ordered In0.5Ga0.5N in No. 156, -1.2% uniaxial strain along [0001] | DFT-PBEsol | elastic strain energy: 1.600 meV/atom | uniaxial stress σ (positive in tension): -3.100 GPa
ordered Sb2Se1.5Te1.5, nanosheet, +1.5% uniaxial strain along a shortest lattice vector | DFT-PBE | elastic strain energy: 1.256 meV/atom | in-plane uniaxial stress (+ tensile, − compressive): 0.888 N/m
AsSSbTe2, nanosheet, +3.2% biaxial strain in its plane | DFT-PBE | elastic strain energy: 14.98 meV/atom | mean in-plane 2D stress (positive = tensile): 2.468 N/m
HgO in P3221, -1.5% biaxial strain in the (0001) plane | DFT (LDA) | elastic strain energy: 1.369 meV/atom | average in-plane stress (tensile positive): -0.969 GPa
gamma-NOTa, -1.5% uniaxial strain along [010] | SevenNet-0 (machine-learned potential) | elastic strain energy: 2.272 meV/atom | uniaxial stress σ (positive in tension): -3.493 GPa
Ge4Si3 in No. 160, -3.6% biaxial strain in the (0001) plane | DFT-PBE | elastic strain energy: 34.83 meV/atom | average in-plane stress (tensile positive): -7.382 GPa
LaYO3 in P3m1, +1% uniaxial strain along [11-20] | DFT-PBEsol | elastic strain energy: 0.264 meV/atom | uniaxial stress σ (positive in tension): 0.646 GPa
GaAsP2Se6 in P21, -2% biaxial strain in the (100) plane | DFT-PBEsol | elastic strain energy: 2.613 meV/atom | average in-plane stress (tensile positive): -0.855 GPa
ordered Ge0.75Si0.25 in No. 166, +4.5% shear strain between [11-20] and [1-100] | GFN1-xTB (tight binding) | elastic strain energy: 5.741 meV/atom | τ_shear: 1.637 GPa
STe2V2 in No. 156, -3.6% biaxial strain in the (0001) plane, other dimensions held | MACE-MPA-0 (machine-learned potential) | elastic strain energy: 23.31 meV/atom | average in-plane stress (tensile positive): -4.490 GPa
Ba2NbO6Sn in No. 123, +0.8% biaxial strain in the (110) plane | DFT-PBE | elastic strain energy: 0.989 meV/atom | average in-plane stress (tensile positive): 1.668 GPa
Cr2O6RbY in No. 123, -3.6% uniaxial strain along [100] | RPBE (remark: doubtful: it includes the strain energy of another functional's geometry) | elastic strain energy: 13.24 meV/atom